CoYSr<sub>3</sub>O<sub>6</sub> [R-3c, no. 167]; r2SCAN+U; per-axis rms displacement of Sr atoms from equilibrium at 298 K: 0.072 Å; per-axis rms displacement of Y atoms from equilibrium at 298 K: 0.061 Å; per-axis rms displacement of Co atoms from equilibrium at 298 K: 0.056 Å; per-axis rms displacement of O atoms from equilibrium at 298 K: 0.077 Å
GaAlN2 [Pmc21]; r2SCAN; refractive index for polarisation parallel to the a-axis: 2.171; index of refraction for b-polarized light: 2.168; refractive index for light polarized along the c axis: 2.203
FeSi<sub>2</sub> [Cmce, no. 64]; r2SCAN; ω<sub>LO</sub>,max: 516 1/cm
SnCuLa [P6<sub>3</sub>/mmc, no. 194], holes; r2SCAN with spin–orbit coupling (remark: The undoped crystal's own electrons and holes change the coefficient by 10 μV/K or more up to 10²⁰ per cm³ at 300 K, up to 10²¹ at 600 K and up to 10²¹ at 900 K, and the second set's often at heavier doping and lower temperature too. Those values, of which some even have their sign reversed, hang on the overlap, and on giving electrons and holes the same relaxation time. r2SCAN can close a real gap. HSE06 gives these bands no gap); Seebeck coefficient (1e+18 cm⁻³ doping, 300 K): -12 uV/K; Seebeck coefficient (1e+19 cm⁻³ doping, 300 K): -12 uV/K; Seebeck coefficient (1e+20 cm⁻³ doping, 300 K): -12 uV/K; Seebeck coefficient (1e+21 cm⁻³ doping, 300 K): 9 uV/K